Calculated properties

SiI₂OC(CH₃)(CHC(CH₃)(O))_ads → acac_ads + SiI₂_ads on IrSi(011) (Si termination, b < a < c), acac: acetylacetonate / r2SCAN+rVV10//rev-vdW-DF2 (remark: the same calculation in rev-vdW-DF2 missed its lab check) / energy barrier for the surface reaction from the adsorbed initial state: 1.37 eV
CNH_ads → CN_ads + H_ads on aluminum-terminated RuAl(100) / optB88-vdW//rev-vdW-DF2 (remark: the same calculation in rev-vdW-DF2 missed its lab check; a much lower path may exist) / energy barrier for the surface reaction from the adsorbed initial state: 1.41 eV
the reaction Mo(cyclo[CCHCHCHCH])* → Mo* + cyclo[CCHCHCHCH]* on Mo(110) / rev-vdW-DF2 (remark: this method missed its lab check; the saddle has no imaginary mode on a rigid slab) / energy barrier for the surface reaction from the adsorbed initial state: 0.16 eV
surface dissociation step RhF₄* + * → RhF₃* + F* on Al/Rh-terminated RhAl(110) / RPBE//rev-vdW-DF2 (remark: further bonds break past the saddle; the top lies below the separated reactants or products) / energy barrier for the surface reaction from the adsorbed initial state: 0.22 eV
bond scission in SiF₂* yielding SiF* + F* on TiSi₂(111) (Strukturbericht C54, Si-terminated, 17.6 preadsorbed Si* per nm²), supercell area of 1.36 nm² / rev-vdW-DF2 (remark: this method missed its lab check on clean surfaces' barriers; the surface itself rearranges; the layer rearranges into a lower form than its reference; the layer has a lower arrangement that the search missed; the barrier may be far too high, as the path may not begin at the reactant's lowest pose; the search may have missed a lower arrangement of the layer) / energy barrier for the surface reaction from the adsorbed initial state: 1.55 eV / activation energy of the reverse reaction from the separately adsorbed products: 1.27 eV
elementary step CHCHCHCC* + * → CHCHCC* + CH* on Al-terminated Al₃Ta(110) / rev-vdW-DF2 (remark: this method missed its lab check) / energy barrier for the surface reaction from the adsorbed initial state: 1.68 eV
reaction Ni(CH2CHCH2)(Cp)* → Ni(Cp)* + CH2CHCH2* on Si-terminated NiSi2(111) / rev-vdW-DF2 (remark: this method missed its lab check; DFT didn't follow the whole path) / energy barrier for the surface reaction from the adsorbed initial state: 0.31 eV / TS energy vs. gas-phase reactant: -1.41 eV
the reaction Si(CH3)2* → SiCH3* + CH3* on Co(0001) / optB88-vdW//rev-vdW-DF2 (remark: the same calculation in rev-vdW-DF2 missed its lab check) / energy barrier for the surface reaction from the adsorbed initial state: 0.55 eV
AlHBr_ads → AlBr_ads + H_ads on aluminum-terminated Al₃Ti(110) / r2SCAN+rVV10//rev-vdW-DF2 (remark: the same calculation in rev-vdW-DF2 missed its lab check) / energy barrier for the surface reaction from the adsorbed initial state: 0.41 eV
C₆H₆(ad) → cyclo-CCHCHCHCHCH(ad) + H(ad) on rhodium (111) / optB88-vdW//rev-vdW-DF2 (remark: the same calculation in rev-vdW-DF2 missed its lab check) / energy barrier for the surface reaction from the adsorbed initial state: 1.22 eV / TS energy vs. gas-phase reactant: -0.99 eV
surface dissociation step AlHI* + * → AlH* + I* on Al/Co-terminated CoAl(110) / optB88-vdW//rev-vdW-DF2 (remark: the same calculation in rev-vdW-DF2 missed its lab check) / energy barrier for the surface reaction from the adsorbed initial state: 0.57 eV
surface reaction AlI(ads) → Al(ads) + I(ads) on Cu(111) / r2SCAN+rVV10//rev-vdW-DF2 (remark: the same calculation in rev-vdW-DF2 missed its lab check; an earlier saddle may be higher) / energy barrier for the surface reaction from the adsorbed initial state: 0.26 eV / TS energy vs. gas-phase reactant: -2.46 eV